Simulation summary

[rev-vdW-DF2] ZrSnS4 in C2/m: bulk modulus = 34 GPa
[PET-MAD-S 1.6+D3(BJ) (machine-learned potential)] C4H10N4O2 in P21/c, +1.8% shear strain between [010] and [001]: energy difference ΔE with respect to the unstrained lattice = 0.065 meV/atom, tangential stress = 0.144 GPa